Task: estimate the r2SCAN result for triclinic InAl2B28 (P1) (remark: metallic, and in good metals electrons carry most of the heat).
Answer: Pugh ratio (K/G) 1.07, longitudinal sound velocity 11.6 km/s, shear wave velocity 7.47 km/s, Debye-averaged speed of sound 8.20 km/s, Debye temperature 1222 K and minimum lattice thermal conductivity 3.7 W/m·K